Calculated properties

- ZrTi$_{4}$N$_{2}$ in R$\bar{3}$m, no. 166, $\mathrm{W_{Ti}}$ (site 2 of 2), sublattice concentration 1/16: r2SCAN+rVV10 substitution energy 1.80 eV
- Ti$_{8}$N$_{4}$O in P$\bar{4}$m2, no. 115, $\mathrm{Cl_{N}}$ (site 2 of 3), sublattice concentration 1/8: LDA (remark: doubtful: it includes the strain energy of another functional's geometry) substitution energy 4.35 eV
- V$_{7}$Pt in Im$\bar{3}$m, no. 229, $\mathrm{Cu_{Pt}}$, sublattice concentration 1/4: HSE06 substitution energy 3.08 eV
- chalcopyrite AgGaSe2 in I-42d, Ti substituting for Ga, 1 in 8: LDA (remark: doubtful: it includes the strain energy of another functional's geometry) substitution energy -0.42 eV
- strontium metasilicate (SrSiO$_{3}$) in P$\bar{1}$, no. 2, $\mathrm{Se_{O}}$ (site 7 of 9), sublattice concentration 1/18: r²SCAN substitution energy 4.81 eV
- UB$_{2}$C in R$\bar{3}$m, no. 166, $\mathrm{P_{C}}$, sublattice concentration 1/6: PBEsol substitution energy 1.59 eV
- Ga$_{2}$AlN$_{3}$ in Pm, no. 6, $\mathrm{Mg_{Al}}$ (site 2 of 2), sublattice concentration 1/8: r2SCAN+rVV10 substitution energy 3.33 eV
- Pd$_{7}$InSb$_{2}$As$_{2}$ in C2/m, no. 12, $\mathrm{P_{As}}$, sublattice concentration 1/8: PBEsol substitution energy -0.33 eV
- Cu$_{3}$SbSe$_{4}$ in I$\bar{4}$2m, no. 121, $\mathrm{Te_{Cu}}$ (site 2 of 2), sublattice concentration 1/12: PBEsol substitution energy 1.43 eV
- molybdenum monophosphide (MoP) in P3m1, no. 156, $\mathrm{Zr_{Mo}}$, sublattice concentration 1/18: r²SCAN substitution energy -0.81 eV
- AgIn5Te8 in P-42m, Se substituting for Te (next to 1 Ag and 2 In), 1 in 16: AM05 (remark: doubtful: it includes the strain energy of another functional's geometry) substitution energy -0.26 eV
- MnHfAs2 in P-3m1, Sb substituting for As (next to 3 Hf and 3 Mn), 1 in 16: optPBE-vdW (remark: doubtful: it includes the strain energy of another functional's geometry) substitution energy 0.89 eV
- ZrV2B2 in I4/mmm, Ta substituting for V, 1 in 10: r²SCAN substitution energy 0.69 eV
- ScGe2TaO8 in I-4, Mo substituting for Ta, 1 in 4: r2SCAN+rVV10 (remark: doubtful: it includes the strain energy of another functional's geometry) substitution energy 4.41 eV
- LiCuAl$_{2}$Se$_{4}$ in I$\bar{4}$, no. 82, $\mathrm{Pb_{Li}}$, sublattice concentration 1/8: SG4 (remark: doubtful) substitution energy 3.74 eV
- SnHgCu2SSe3 in Cm, indium substituting for tin (InSn), 1 in every 4 substituted: PET-MAD-S 1.6+D3(BJ) (machine-learned potential) substitution energy -0.59 eV
- Sr$_{2}$CaSnTe$_{4}$ in P2/m, no. 10, $\mathrm{Al_{Sn}}$, sublattice concentration 1/4: MACE-MPA-0 (machine-learned potential) substitution energy 0.63 eV
- Cr3Si-type Nb$_{3}$Pt, $\mathrm{Be_{Pt}}$, sublattice concentration 1/8: HSE06 substitution energy 1.50 eV
- Na$_{2}$PdH$_{4}$ in I4/mmm, no. 139, $\mathrm{Ag_{Pd}}$, sublattice concentration 1/4: MS0 (remark: doubtful: it includes the strain energy of another functional's geometry) substitution energy 2.57 eV
- Sr3Nb2O7 in I4/mmm, Ta substituting for Nb, 1 in 4: PBEsol substitution energy -0.22 eV
- TiNbCAs in P$\bar{6}$m2, no. 187, $\mathrm{P_{As}}$ (next to 6 Ti), sublattice concentration 1/8: r²SCAN substitution energy -0.37 eV
- tantalum disilicide (TaSi$_{2}$) in P3$_{1}$12, no. 151, $\mathrm{Sn_{Ta}}$, sublattice concentration 1/9: MACE-MPA-0 (machine-learned potential) substitution energy 5.00 eV
- SrRu2P2 in I4/mmm, Ir substituting for Ru, 1 in 10: HSE06 substitution energy 0.06 eV
- Y$_{4}$Rh$_{3}$Pd in P4/mmm, no. 123, $\mathrm{Ir_{Rh}}$ (site 3 of 3), sublattice concentration 1/12: MACE-MPA-0 (machine-learned potential) substitution energy -0.01 eV
- Ti$_{2}$Ir$_{6}$B in Fm$\bar{3}$m, no. 225, vanadium incorporated on the titanium sublattice, sublattice concentration 1/8: PBEsol substitution energy 1.73 eV
- Na$_{2}$SnBr$_{4}$ in Cmmm, no. 65, $\mathrm{Pb_{Sn}}$, sublattice concentration 1/4: HSE06 substitution energy -0.61 eV
- chalcopyrite copper indium disulfide in I$\bar{4}$2d, no. 122, $\mathrm{Zr_{Cu}}$, sublattice concentration 1/8: HSE06 (remark: doubtful: it includes the strain energy of another functional's geometry) substitution energy 1.21 eV
- Mg2PtGaO6 in R3, Si substituting for Ga, 1 in 4: r2SCAN+D3(BJ) substitution energy -3.14 eV
- delafossite copper(I) aluminate in R$\bar{3}$m, no. 166, $\mathrm{Sb_{Cu}}$, sublattice concentration 1/13: TM (remark: doubtful: it includes the strain energy of another functional's geometry) substitution energy 0.66 eV
- Mg$_{4}$NbRh$_{5}$ in P4/mmm, no. 123, vanadium incorporated on the niobium sublattice, sublattice concentration 1/4: PBEsol substitution energy 0.29 eV
- ordered Cd$_{0.25}$Hg$_{0.75}$Se in I$\bar{4}$2m, no. 121, $\mathrm{Ga_{Cd}}$, sublattice concentration 1/4: r²SCAN substitution energy 0.38 eV
- Cd2HgZnTe4 in Amm2, boron at the zinc position, 1 in every 4 substituted: r²SCAN (remark: doubtful) substitution energy 3.54 eV